DFT results

A Mg substitutional on Sn in hexagonal Fe$_3$Sn (1 in 6) was studied in r2SCAN (remark: doubtful: the cells may differ in a second way, such as a distortion that only some of them made, so their differences needn't come from the stated change), where its cell parameter a equals 5.478 angstrom, its cell parameter along the c axis equals 4.325 angstrom, its ⟨d$_{NN}$⟩ (dopant site, 12-fold coordination) equals 2.733 angstrom and its ΔV/V (per-atom volumes) equals -0.805 %.
Ag7In3 in P-1 was studied in r2SCAN+D3(BJ), where its mean density of states in a window of roughly ±0.4 eV centred on E$_F$ equals 0.268 states/eV per atom.
Within r2SCAN+D3(BJ), a Bi$_2$InO$_4$F(010) slab in #12 (6.8 Å film) is found to have a calculated E$_{gap}$ of 2.40 eV.
Within r2SCAN, an Ag substitutional on Au in Au$_2$ZnGa$_2$ in #194 (1 in 12) is found to have a substitution energy E$_{sub}$ of 0.80 eV.
An Al substitutional on Zn in AgZn$_2$MnS$_4$ in #121 (1 in 8) was studied in MACE-MPA-0 (machine-learned potential), where its substitution energy E$_{sub}$ equals -1.41 eV.
a K$_2$Pd$_3$Te$_4$(001) slab in #69 (6.7 Å film) was studied in G0W0+BSE, where its E$_b$ (lowest direct exciton) equals 0.756 eV.
Within HSE06, a La$_6$GeTe$_5$(010) slab in #12 (6.7 Å film) is found to have a work function of 2.79 eV.
A neutral vacancy on the Te sublattice (site 2 of 3) in W$_2$Mo$_2$S$_5$Te$_3$ in #6 (24-atom cell, from the pure elements) was studied in rVV10, where its ΔE$_f$ equals 2.33 eV.